Simulation summary

| compound | system | theory | remark | result |
|---|---|---|---|---|
| rhombohedral GeTe(112̄0) covered by cubic Mo₃Si(110) | - | r2SCAN+rVV10 | this method failed a lab check: work of separation | work of separation per unit area 3.35 J/m^2 |
| GaAs0.9375P0.0625/In0.5Al0.5P on GaAs(001) | - | HSE06 + spin-orbit coupling | - | conduction band step from GaAs₀.₉₃₇₅P₀.₀₆₂₅ to In₀.₅Al₀.₅P 0.109 eV; valence band step from In₀.₅Al₀.₅P to GaAs₀.₉₃₇₅P₀.₀₆₂₅ 0.737 eV; calculated E_g(GaAs₀.₉₃₇₅P₀.₀₆₂₅) 1.354 eV; calculated E_g(In₀.₅Al₀.₅P) 2.199 eV |
| amorphous Sc₀.₈Hf₀.₂O₁.₆/GaN gate stack | - | r2SCAN with hybrid band edges | a learned potential made the glass; this method failed a lab check: barrier for electrons | conduction band step from GaN to Sc₀.₈Hf₀.₂O₁.₆ 1.687 eV |
| R-3m AgScO2(01-12) on P42/mnm GeO2(100) | - | r2SCAN+rVV10 | - | work of separation per unit area 0.81 J/m^2; shortest nearest-neighbour distance across the interface 1.79 Å; interface dipole (ID) -1.17 eV |
| cubic RuGe(100) covered by rhombohedral Pt₂Te₃(0001) | - | r2SCAN+rVV10 | this method failed a lab check: work of separation | work of separation per unit area 1.25 J/m^2 |
| body-centered tetragonal In(001) covered by cubic Nb₃Pt(100) | - | r2SCAN+rVV10 | - | work of separation per unit area 2.86 J/m^2; shortest nearest-neighbour distance across the interface 2.69 Å; work function difference (Nb₃Pt minus In) -0.12 eV |
| Fd-3m Ge(100) on C2/m Al2O3(100) | - | r2SCAN+rVV10 | - | work of separation per unit area 0.37 J/m^2; shortest nearest-neighbour distance across the interface 2.68 Å; interface dipole (ID) -0.26 eV |
| tetragonal HgCdTe₂(100) [zincblende (110)] covered by hexagonal MnTe(112̄0) | - | r2SCAN+rVV10 | - | work of separation per unit area 0.26 J/m^2; shortest nearest-neighbour distance across the interface 2.90 Å; interface dipole (ID) 0.27 eV |
| monoclinic Sr₂B₂O₅(101)/orthorhombic Y₃GaO₆(110) | - | r2SCAN+rVV10 with HSE06 band edges | - | valence band step from Y₃GaO₆ to Sr₂B₂O₅ 0.13 eV; conduction band step from Y₃GaO₆ to Sr₂B₂O₅ 0.86 eV |
| Au(001) deposited on NiGe(011) | - | r2SCAN+rVV10 | - | interface separation energy 2.25 J/m^2; work of adhesion (limited to the metal's work of cohesion) 2.25 J/m^2; θ_c 52 degrees; interlayer distance at the interface 1.68 Å |
| cubic CeO₂(111) covered by hexagonal Cr₂AlC(0001) | - | r2SCAN+rVV10 | - | shortest nearest-neighbour distance across the interface 1.87 Å; interface dipole (ID) 0.17 eV |
| 1L PtSe₂ contacted by NbC(100) | - | r2SCAN+rVV10 with HSE06 band edges | this method failed a lab check: a barrier's change between two contacts, against spectra | n-type Schottky barrier 0.549 eV; p-type Schottky barrier 1.193 eV |
| P63/mmc Ti2GaC(0001) on P-4m2 AlGaAs2(112) [zincblende (110)] | - | r2SCAN+rVV10 with HSE06 band edges | this method failed a lab check: a barrier's change between two metals on one substrate | n-type Schottky barrier 0.71 eV; p-type Schottky barrier 1.04 eV |
| CuPd(110) on Pt-ended PtCoO2(0001) (delafossite structure) | - | r2SCAN+rVV10 | - | interface separation energy 4.84 J/m^2; work of adhesion (limited to the metal's work of cohesion) 3.90 J/m^2; θ_c 0 degrees; interlayer distance at the interface 2.14 Å |
| body-centered tetragonal In(001) covered by tetragonal Nb₃Si(100) | - | r2SCAN+rVV10 | - | work of separation per unit area 2.57 J/m^2; shortest nearest-neighbour distance across the interface 2.69 Å; work function difference (Nb₃Si minus In) -0.56 eV |
| monolayer α-In2Se3 (tetrahedral In down) on Y(0001) | - | r2SCAN+rVV10 | the sheet didn't stay whole | rigid work of separation 5.562 J/m^2; equilibrium interlayer distance d_eq 1.92 Å; work function Φ of the contact 3.380 eV; change in E_vac after adding the 2D layer 1.837 eV |
| As substituting for Si at the type-A NiSi₂(111)/Si(111) interface | 1.95×10¹⁴ cm⁻² | hybrid DFT (HSE06) | an idealized interface; the same calculation in r2SCAN failed its lab check | electron SBH 0.05 eV; SBH for holes 1.10 eV |
| amorphous SiO₂/Ga₂AsP gate stack | - | dielectric-dependent PBE0 | a learned potential made the glass; this method failed its lab check | calculated forbidden gap width of the dielectric 9.830 eV |
| amorphous Al₀.₆In₀.₄O₁.₂₉N₀.₁₄/4H-SiC gate stack | - | DFT (r2SCAN) | a learned potential made the glass | mass density of the insulator 4.579 g/cc; insulator ε_∞ 3.491 |
| Na(110) deposited on TiO2-terminated BaTiO₃(001) | - | r2SCAN+rVV10 | this method failed a lab check: a work of adhesion's change between two substrates | interface separation energy 1.54 J/m^2; work of adhesion (limited to the metal's work of cohesion) 0.53 J/m^2; θ_c 0 degrees |
| cubic ZrO₂(111)/cubic Mg₂Sn(111) | - | r2SCAN+rVV10 with HSE06 band edges | - | valence band step from Mg₂Sn to ZrO₂ -4.77 eV; conduction band step from Mg₂Sn to ZrO₂ 0.18 eV |
| tetragonal InGaAs₂(100) [zincblende (110)] covered by tetragonal CdSnAs₂(110) | - | r2SCAN+rVV10 | - | work of separation per unit interface area 1.42 J/m^2; smallest atom-to-atom distance between the two slabs 2.43 Å; interfacial dipole step Δ_dip -0.14 eV |
| interface of AlSb₀.₂₅As₀.₇₅ with AlAs on GaAs₀.₈₁₂₅P₀.₁₈₇₅(001) | - | HSE06 + spin-orbit coupling | - | conduction band step from AlSb0.25As0.75 to AlAs 0.050 eV; valence band step from AlAs to AlSb0.25As0.75 0.530 eV; calculated E_g(AlSb0.25As0.75) 1.330 eV; calculated E_g(AlAs) 1.910 eV |
| Pm-3m NbIr3(111) on P42/mmc PtS(112) | - | r2SCAN+rVV10 | this method failed a lab check: work of separation | work of separation per unit area 2.91 J/m^2 |